With transition-state theory on rev-vdW-DF2//r²SCAN+rVV10, we obtain for the reaction MoCl5 → MoCl4* + Cl* at a full inhibitor layer of aniline (bound by aniline + OH* → C6H6N* + H2O; 4.2 per nm²), less one molecule per cell, on amorphous HfO2 with 6.7 OH per 100 Å² of surface (1.19 nm² supercell, gas pressure 10 Pa) (remark: not checked against measurements; from a constrained structure, not a true saddle; in the adsorbed product the ligand only bridges to the surface; one patch of a glass that a learned potential made; the product can fall back, so it assumes a further step that takes 1 s; with estimated vibrations) a log10 of the net rate per site in s⁻¹ at 250 °C, ignoring competing reactions of -6.6, a log10 of the net rate per site in s⁻¹ at 400 °C, ignoring competing reactions of -8.2 and a log10 of the net rate per site in s⁻¹ at 550 °C, ignoring competing reactions of -9.2.
With r²SCAN+rVV10, we obtain for the band of the N-H stretch of weakly hydrogen-bonded NH bonded to two Si (mixed with the antisymmetric N-H stretch of NH2 bonded to Hf and Si; one mode per cell) at the reacting site after the step N-H* + Hf(NMe2)4 → N-Hf(NMe2)3* + HNMe2 on NH2/NH-terminated β-Si3N4(0001) (6.0 NH2 nm⁻², 6.0 NH nm⁻²) (in-plane cell area of 1.5 nm²) (remark: such values missed their lab check in r2SCAN+rVV10; the product may have lower forms; rough for a hydrogen-bonded group) an anharmonic vibrational frequency in the Morse approximation of 3358 1/cm.
With r²SCAN+rVV10, we obtain for adsorbed SnCl4 on a bare α-Al2O3 (0001) surface (undissociated, 0.73 molecules/nm²) (remark: not checked against measurements; partly dissociated, with a bond stretched by over 18%; at best metastable, as a reacted form is lower in r2SCAN+rVV10) a ΔE_ads (negative means binding) of -2.64 eV.
With scalar-relativistic CCSD(T), we obtain for the niobium–hafnium neutral-atom pair in isolation (lowest electronic state found, relative to the separated-atom limit) (remark: not checked against measurements; lacks spin-orbit coupling, which matters here) an interaction energy at a separation of 2.2 Å of -2.906 eV.
With r²SCAN-D4//ωB97X-D3(BJ), we obtain for the gas-phase dissociative electron attachment e⁻ + GeMe3(NHMe) → GeMe3⁻ + NHMe (remark: not checked against measurements) a minimum energy thermochemically required for the reaction at 0 K of 2.08 eV.
With DD-r²SCAN, we obtain for a Li interstitial in α-quartz SiO2 (P3_221, trigonal) (ground-state structure at each charge state q) (remark: not checked against measurements) a relaxation volume of the defect with charge +1, electron chemical potential at the VBM of 4.1 Å^3, a ΔV_rel (q = +1, EF = EC) of 24.7 Å^3, a ∂E^f/∂ε_biax, (001) plane, tensile ε > 0, q = +1, EF = VBM of -24 meV/%, a strain derivative of the defect formation energy for uniaxial stress along [100] (tensile strain positive), charge state +1, EF at the VBM, minimum over defect orientations of -16 meV/% and a max. dE_f/dε over orientations (uniaxial stress ∥ [100], tensile ε > 0, q = +1, EF = E_VBM) of -7 meV/%.
With DFT (r2SCAN), we obtain for Ga on Si's site next to a vacancy of Si in diamond cubic Si (Fd-3m) (net spin 1 μB at charge 0 and 2 μB at charge -1) (remark: the spin is unsure; such values missed their lab check) a free-to-bound emission linewidth at 0 K (electron capture in charge state 0) of 0.11 eV.
With transition-state theory on rev-vdW-DF2//r²SCAN+rVV10, we obtain for the reaction N-GaMe2* + NH3 → N-GaMe(NH2)* + CH4 (co-reactant's ligand exchange; following N-H* + GaMe3 → N-GaMe2* + CH4; the grafted Ga is bonded to one N and one NH2 of the surface) on GaN(10-10) passivated with NH2 on Ga and H on N, one on each top-layer atom (A = 0.99 nm² per surface cell) (remark: r2SCAN+rVV10 missed its lab check on barriers) a decadic logarithm of the rate per available site in 1/s, from the gas phase over the barrier, at 1 Torr and 100 °C of -16.8, a decadic logarithm of the rate per available site in 1/s, from the gas phase over the barrier, at 1 Torr and 200 °C of -12.5, a decadic logarithm of the rate per available site in 1/s, from the gas phase over the barrier, at 1 Torr and 300 °C of -9.7, a decadic logarithm of the rate per available site in 1/s, from the gas phase over the barrier, at 1 Torr and 400 °C of -7.6, a common logarithm of the rate constant in s⁻¹ for the adsorbed reactant to cross the barrier at 100 °C of -11.7 and a common logarithm of the rate constant in s⁻¹ for the adsorbed reactant to cross the barrier at 200 °C of -6.4.